1. VSi2 (vanadium disilicide) (space group P6222, #180), F_i, at 1 bar F2, assuming no compound formation: PBEsol on rescaled r2SCAN geometries (remark: not checked against measurements) log10 of the fluorine solubility (atoms per host atom) at 100 °C -24.9, log10 of the fluorine solubility (atoms per host atom) at 400 °C -15.7, log10 of the fluorine solubility (atoms per host atom) at 800 °C -11.5
2. Nb4N3 (space group I4/mmm, #139), F_i, F pushes one N aside and takes its lattice position, HF/H2 atmosphere at 1 bar of each gas, barring compound formation: PBEsol on rescaled r2SCAN geometries (remark: not checked against measurements; the lowest interstitial has a host atom off its site, which may take a high barrier to reach) log10 of the fluorine solubility (atoms per host atom) at 100 °C -27.8, log10 of the fluorine solubility (atoms per host atom) at 400 °C -17.3, log10 of the fluorine solubility (atoms per host atom) at 800 °C -12.3